| Compound | Space group | Case | Functional | Remark | Result |
|---|---|---|---|---|---|
| interstitial N in a stack of orthorhombic Hf0.5Zr0.5O2 between TiN(111) electrodes | - | 1.4 Å from the outermost atomic plane of the electrode at interface 1, 6.3×10¹³ cm⁻² | DFT (PBEsol) | one site in one model; not checked against measurements | defect formation energy at the electrode Fermi level, referenced to N$_{2}$ molecules -3.75 eV |
| reaction Mo(CH2CHCH2)Cp(CO)2* → MoCp(CO)2* + CH2CHCH2* on Mo(110) precovered with 1.7 CH2CHCH2 per nm² | - | surface cell area 1.75 nm² | rev-vdW-DF2 | this method missed its lab check on clean surfaces' barriers; an adsorbed state may be short-lived | energy barrier for the surface reaction from the adsorbed initial state 0.22 eV |
| aqueous conversion of [VOF3(OH)(H2O)]⁻ (distorted octahedral, singlet) to [VOF3(OH)]⁻ (square pyramidal, singlet) | - | any H2O consumed or released counted as liquid water | r2SCAN-D4/SMD//B3LYP-D4 with no outer waters | not checked against measurements | ΔG° at 25 °C -4.1 kJ/mol |
| the reaction Ta(CH3)3* → Ta(CH3)2* + CH3* on Si-terminated TaSi2(10-12) | - | - | harmonic transition-state theory on RPBE//rev-vdW-DF2 | the surface itself rearranges | log10 k$_{f}$(200 °C) in s⁻¹ 10.0; log10 k$_{f}$(300 °C) in s⁻¹ 10.7; log10 k$_{f}$(400 °C) in s⁻¹ 11.2 |
| gaseous InMe(CF3)⁻ | - | singlet, anion of: methyl(trifluoromethyl)indium | ωB97X-D3(BJ) | - | zero-point vibrational energy 1.244 eV |
| sinoite (Si$_{2}$N$_{2}$O) | - | silicon vacancy, N↑ − N↓ equivalent to 1 μB at q = -1 and 0 μB at q = -2, higher-lying local minimum at q = -1 | DD-r2SCAN | one charge is never the lowest (negative U); such barriers missed their lab check, and real ones can be far lower | non-radiative hole-capture barrier by Marcus theory, starting from charge state -2 0.83 eV |
| bare monoclinic WO3(001) | - | ligand transfer O* + SOCl2 → O-SOCl* + Cl*, which hands Cl to a top W atom (originally bonded to 5 O), 1.08 nm² cell | HSE06-D3(BJ)//r2SCAN+rVV10 | not checked against measurements; other bonds change too | reverse activation energy 0.46 eV |
| Hg-doped Al Σ5 (210)[001] symmetric tilt grain boundary (fcc) | - | Al substitutional site, 1.3 Å off the boundary plane, 1 solute/0.89 nm² | DFT (r2SCAN) | this method missed its lab check | segregation energy relative to a substitutional site in bulk Al (negative = favorable segregation) -0.53 eV |
| Ni$_{2}$Ga$_{3}$ | P$\bar{3}$m1 | - | hybrid DFT (HSE06) | not checked against measurements | ballistic conductance per unit area across the (0001) plane 0.495 ×10¹⁵ S/m²; ballistic conductance per unit area across the (10$\bar{1}$0) plane 0.636 ×10¹⁵ S/m²; ballistic conductance per unit area across the (11$\bar{2}$0) plane 0.622 ×10¹⁵ S/m²; ballistic conductance per unit area across the (10$\bar{1}$1) plane 0.607 ×10¹⁵ S/m²; direction-averaged specific Sharvin conductance 0.594 ×10¹⁵ S/m² |
| adsorption system of CH$_{3}$ on hydroxylated HfO$_{2}$($\bar{1}$11) (monoclinic phase), 2.3 terminal and 2.3 bridging OH nm^-2 | - | undissociated, 0.76 molecules/nm² | rev-vdW-DF2//r2SCAN+rVV10 | not checked against measurements | adsorption energy E$_{ads}$ (negative = exothermic) -0.46 eV |
| the gas-phase reaction BiH2(CF3) → BiH2 + CF3 | - | - | a collision-limit estimate on r2SCAN-D4//PBE0-D3(BJ) | not checked against measurements | log10 of an upper bound on the high-pressure rate constant in s⁻¹ at 200 °C -2.8; log10 of an upper bound on the high-pressure rate constant in s⁻¹ at 300 °C 0.8; log10 of an upper bound on the high-pressure rate constant in s⁻¹ at 400 °C 3.3 |
| unimolecular decomposition of SiHFBr$_{2}$(g) to SiFBr$_{2}$(g) and H(g) | - | - | r2SCAN-D4//ωB97X-D3(BJ) | not checked against measurements | ΔE$_{diss}$(0 K) 3.67 eV |
| low-density amorphous InGaZnO$_{4}$ (5.24 g/cm³) | - | O atom (bonded to 1 In, 1 Ga and 1 Zn; 3.74 Å from the defect) at interstitial H (charge +1; as a hydroxyl; nearest metals Zn at 2.6 Å, In at 2.6 Å, In at 2.7 Å, Zn at 2.9 Å and Zn at 3.1 Å) | DFT (r2SCAN) | such values missed their lab check; a learned potential made the glass | electric quadrupole coupling constant C_Q of the O-17 nucleus 5.57 MHz; electric field gradient asymmetry parameter 0.68 |
| amorphous oxide with a metal composition of In:Ga:Zn = 5:1:6 | - | O atom (of a hydroxyl; neighbours In at 2.16 Å (which has 6 O), Zn at 2.16 Å (5 O), Zn at 2.18 Å (5 O); H at 0.966 Å; 0.97 Å from the defect) at interstitial H (charge +1; as a hydroxyl; nearest metals Zn at 2.6 Å, Zn at 2.6 Å, In at 2.6 Å, Zn at 2.8 Å and Zn at 2.8 Å) | r2SCAN with a full core hole | such values missed their lab check; a learned potential made the glass; includes a lasting rearrangement of the glass | oxygen K-edge absorption threshold shift ΔE relative to the same atom in the absence of the defect 1.32 eV; defect-induced shift of the same atom's O K-edge absorption centroid 0.86 eV |
| wurtzite AlN | - | antimony substituting for aluminum, defects of charge +2, no scattering by free electrons or holes, mean over crystal directions | HSE06 (partly with r2SCAN force constants) + T-matrix and Boltzmann transport | the same calculation in r2SCAN missed its lab check on dopants that give free carriers; the defect's scattering is probably a little low | 300 K lattice thermal conductivity at a defect density of 1E17 cm-3 339 W/(m·K); κ$_{L}$ at 300 K with 1 × 10¹⁸ defects/cm³ 325 W/(m·K); k$_{L}$ (300 K, defect conc. 1e19 cm⁻³) 259 W/(m·K); κ$_{ph}$ (T = 300 K, N$_{def}$ = 1 × 10²⁰ cm⁻³) 127 W/(m·K); 300 K lattice thermal conductivity at a defect density of 1E21 cm-3 37.8 W/(m·K) |
| the reaction CH2NH2* → CHNH2* + H* on Al-terminated Al3Ta(110) | - | - | harmonic transition-state theory on r2SCAN+rVV10//rev-vdW-DF2 | the same calculation in rev-vdW-DF2 missed its lab check on barriers | log10 k$_{f}$(200 °C) in s⁻¹ -2.2; log10 k$_{f}$(300 °C) in s⁻¹ 0.5; log10 k$_{f}$(400 °C) in s⁻¹ 2.3; log10 of the backward rate constant in site⁻¹ s⁻¹ at 300 °C and unit coverages 9.3 |
| gas-phase dissociation AlH2(nBu)⁻ → AlH2⁻ + nBu | - | - | ωB97M-V//ωB97X-D3(BJ) | not checked against measurements | ΔE of dissociation at 0 K 2.40 eV |
| Ti | P6$_{3}$/mmc | substitutional silver impurity | DFT (r2SCAN) | - | magnetic moment on the Ag atom 0.0 μ_B; trace of the relaxation volume tensor -0.7 Å³; shortest Ag-Ti interatomic distance 2.88 angstrom |
| the reaction MoO(OH)N* + H* → MoON* + H2O* on Mo/N-terminated β-Mo2N(001) | - | - | RPBE//rev-vdW-DF2 | the saddle is only one stage's, and another may be higher; DFT didn't follow the whole path | E$_{TS}$ − E$_{IS}$, with the reactants adsorbed separately as the initial state 1.72 eV |
| polar dissociation of an isolated GaClI molecule to GaI⁺ and Cl⁻ by electron impact | - | - | PBE0-D3(BJ)//ωB97X-D3(BJ) | not checked against measurements | thermodynamic energy threshold E$_{thr}$ at 0 K 7.78 eV |
| the reaction Ru(chd)* → Ru(cyclo[CH2CHCHCHCHCH])* + H* on Ru/Si-terminated CsCl-type RuSi(110) | - | chd: 1,3-cyclohexadiene | harmonic transition-state theory on r2SCAN+rVV10//rev-vdW-DF2 | the same calculation in rev-vdW-DF2 missed its lab check on barriers; the barrier may be too low, as DFT didn't follow the whole path | log10 k$_{f}$(200 °C) in s⁻¹ 9.9; log10 k$_{f}$(300 °C) in s⁻¹ 10.5; log10 k$_{f}$(400 °C) in s⁻¹ 10.9; log10 of the backward rate constant in site⁻¹ s⁻¹ at 300 °C and unit coverages 9.6 |
| Si-Cl bond breaking in SiCl(OH)$_{2}$-Cl (etch species: OH⁻, solvent: water) | - | microsolvated by 3 additional H2O, c(etchant) = 1 mol/L, direct path without an adduct | ωB97M-V/SMD//B3LYP-D4 | this method missed its lab check | gas-phase electronic energy term in the Gibbs free energy barrier ΔG‡ at 25 °C 75.2 kJ/mol; continuum solvation contribution to ΔG‡ at 25 °C -25.8 kJ/mol; ZPE correction to the activation free energy at 25 °C -2.5 kJ/mol; thermal enthalpy contribution to the Gibbs free energy of activation at 25 °C -0.2 kJ/mol; entropic contribution (−TΔS‡) to the Gibbs free energy of activation at 25 °C 0.4 kJ/mol |
| clean Ru(0001) | - | 1,2,4-triazole adsorbed, 1.01 nm² supercell | r2SCAN+rVV10 | - | closest N···Ru contact, N of the molecule to Ru of the surface 2.12 angstrom; closest C···Ru contact, C of the molecule to Ru of the surface 2.28 angstrom; adsorption-induced strain of the molecule's most stretched N–N bond 8 %; net molecular charge in the adsorbed state (Bader partitioning) -0.53 e |
| α-cristobalite SiO2(101) with 4.9 single silanols per nm² | - | O atom (in C4H10AlO4; bonded to 2 O) of the adsorbed product of the step O-AlMe(OiPr)* + O3 → O-AlMe(OCMe2-OOOH)* (earlier: AlMe2(OiPr) monomer binds at O-H and loses Me as CH4), coverage 0.61 per nm² | HSE06 ΔSCF on r2SCAN+rVV10 geometries | its lab check passed, but had no case like this; the product may have lower forms; less sure, as electrons probably drifted into a level that the hole pulls down | O 1s XPS binding energy referred to the vacuum level of the surface before adsorption and calibrated to a single measured peak 540.42 eV; O 1s core-level shift with respect to the substrate line 2.47 eV |
| [Cr(C$_{2}$H$_{4}$O$_{7}$P$_{2}$)(H$_{2}$O)$_{4}$]- in aqueous media | - | octahedral, quartet, ligand bound by 2 phosphoryl O, protonated at alcohol O; ligand, in any protonation state: 1-hydroxyethane-1,1-diphosphonate | B3LYP-D4/C-PCM with 12 explicit outer waters | - | mean length of the Cr–O bonds to the ligand's phosphoryl donors 1.939 angstrom; mean Cr–O(water) bond distance 2.037 angstrom; number of hydrogen bonds donated to outer-sphere water molecules 7; number of H-bonds accepted by the solute from the outer waters 9 |
| amorphous oxide with a metal composition of In:Ga:Zn = 2:1:1 | - | In atom (neighbours O at 2.10, 2.12, 2.15, 2.30 and 2.44 Å; nearest metal Ga at 3.16 Å; 4.57 Å from the defect) at an O vacancy (charge +1; the missing O was bonded to 1 In, 1 Ga and 1 Zn; nearest metals Ga at 1.7 Å, In at 1.9 Å, Zn at 2.0 Å, Ga at 3.2 Å and Zn at 3.5 Å) | DFT (r2SCAN) | not checked against measurements; a learned potential made the glass; this method's Ga and In couplings were 30 to 70% too small in two measured radicals; the isotropic part lacks core polarization; this form is never the stable one in HSE06 | isotropic hyperfine interaction with the indium-115 nucleus 155 MHz; principal ¹¹⁵In hyperfine coupling constant of least magnitude 148 MHz; principal value of A(¹¹⁵In) with the second-largest magnitude 149 MHz; ¹¹⁵In hyperfine interaction along the principal axis of strongest coupling 167 MHz |
| amorphous oxide with a metal composition of In:Ga:Zn = 5:1:3 | - | O atom (neighbours Ga at 1.82 Å (which has 4 O), Ga at 1.87 Å (3 O), Zn at 2.04 Å (5 O); 3.13 Å from the defect) at an O vacancy (charge 0; the missing O was bonded to 1 Ga and 2 Zn; nearest metals Ga at 1.6 Å, Zn at 1.7 Å, Zn at 1.8 Å, In at 3.0 Å and Ga at 3.4 Å), broadened by 1 eV, energy scale aligned to the experimental peak of ZnO | LAK with a full core hole on r2SCAN geometries | such values missed their lab check; a learned potential made the glass | photon energy at which the O K-edge absorption cross section first reaches 0.25 Mb 531.44 eV; O K-edge absorption centroid position in the 528–548 eV window 538.82 eV; energy of the 1st of 2 peaks in the oxygen K-edge X-ray absorption spectrum 536.5 eV; hν at the 2nd of 2 O K-edge absorption maxima 541.1 eV |
| gas-phase RhCl2(OH) fragmentation yielding RhCl2 and OH | - | - | B2GP-PLYP-D3(BJ)//ωB97X-D3(BJ) | not checked against measurements; a ground state's spin is unsure | ΔE$_{diss}$(0 K) 2.40 eV |
| water attack facilitated by H$_{3}$PO$_{4}$(aq) on the SiN_x model cluster Si(NHSiH$_{3}$)$_{3}$-NH$_{2}$ with rupture of the Si–N bond | - | 3 extra explicit H2O, [etchant] = 1 M, associative pathway | LC-ωPBE-D3(BJ)/SMD//B3LYP-D4 | this method missed its lab check | Gibbs free energy of the reactant complex relative to the separated reactants at 25 °C -8.1 kJ/mol; Gibbs free energy of the first transition state (Si-O bond formation) relative to the separated reactants at 25 °C 26.4 kJ/mol; ΔG for forming the first intermediate, an adduct, from the separate reactants at 25 °C -25.9 kJ/mol; free energy at 25 °C of the second activated complex (2 hydrogen transfers) relative to the sum of the individual reactant free energies -2.9 kJ/mol; ΔG(IM2) relative to isolated reactants (adduct, T = 25 °C) -38.6 kJ/mol; ΔG(isolated reactants → TS3) at 25 °C with the Si-O bond forming in TS3 10.4 kJ/mol |
| gaseous FeI2(CO)3 | - | name: tricarbonyldiiodoiron | PBE0-D3(BJ)//ωB97X-D3(BJ) | not checked against measurements; a ground state's spin is unsure; lacks the spin-orbit correction | adiabatic ionisation potential (AIP) for forming the rearranged cation 8.62 eV |
| gas-phase ion-pair formation e⁻ + SiMe3F → SiMe2F⁺ + CH3⁻ + e⁻ | - | - | B2GP-PLYP-D3(BJ)//ωB97X-D3(BJ) | not checked against measurements | thermodynamic energy threshold E$_{thr}$ at 0 K 10.72 eV |
| amorphous oxide with a metal composition of In:Ga:Zn = 2:3:1 | - | O atom (bonded to 3 In and 1 Ga; 2.49 Å from the defect) at interstitial H (charge -1; as H on metal; nearest metals In at 1.8 Å, In at 2.1 Å, Ga at 2.9 Å, In at 3.0 Å and Ga at 3.4 Å) | DFT (r2SCAN) | such values missed their lab check; a learned potential made the glass; usually not the lowest form at this charge | electric quadrupole coupling constant C_Q of the O-17 nucleus -2.48 MHz; electric field gradient asymmetry parameter 0.51 |